We ran TM on vanadium incorporated on the Si sublattice in 3C-silicon carbide (x_V = 6.25%) and found that its net spin magnetisation per cell is 0.918 μ_B and its largest atomic spin magnetic moment is 0.767 μ_B. When the (0001) surface of Rh-Cu-Zn compound Rh2Cu2Zn3 (space group R-3m, No. 166) (t_film = 12.0 Å) is calculated with MS-PBEl (remark: doubtful: it includes the strain energy of another functional's geometry), the surface energy per unit area is 1.45 J m-2. We ran r2SCAN meta-GGA on the Ta-Pd-Zn compound TaPdZn2 (space group P4/mmm, No. 123) and found that its ΔEf is -0.25 eV atom⁻¹. We ran r2SCAN meta-GGA on C incorporated on the P sublattice in HfFeP (hafnium iron phosphide) (space group Pnma, No. 62) (substitution level 1/8) and found that its cell parameter a is 6.154 Å, its lattice constant b is 3.676 Å, its lattice parameter c is 6.967 Å, its ⟨d⟩ from the doped site to its 9 NNs is 2.398 Å and its ΔV_atom/V_atom is -2.126 %. When the (100) surface of SrTeO4 (space group Pbcn) (8.4 Å film) is calculated with HSE06 hybrid DFT, the surface energy per unit area is 0.92 J m-2. When B incorporated on the C sublattice (next to 3 Mo and 3 Ta) in Mo5Ta2C3N4 (space group P-6m2, No. 187) (x_B = 11.1%) is calculated with r2SCAN meta-GGA, the DOS within ~0.4 eV of EF is 0.424 states/eV per atom. We ran r2SCAN+rVV10 on the (10-11) surface of Nb-Mn compound Nb7Mn6 (space group R-3m, No. 166) (t_film = 12.6 Å) and found that its net magnetization is 1.01 μB/atom. We ran r2SCAN+D3(BJ) on a sheet of Sb4S3Te3 (space group P2/m, No. 10) (1L) and found that its average nearest-neighbor distance is 2.754 Å, its thickness excluding van der Waals radii is 7.730 Å, its cell parameter a is 4.070 Å and its lattice constant b is 6.937 Å.